With r2SCAN, we obtain for the (001) face of CaPdIn in Pnma (In termination above Pd) a mean tensile surface stress (τ_11 + τ_22)/2 of 0.5 N/m.